{"compound": "tetragonal YC2", "space_group": "I4/mmm", "method": "N12", "theoretical E_gap [eV]": 0.0, "expt.": "band gap 0 eV (CaC2 type (C11a), body-centred tetragonal, a metal, no gap)"}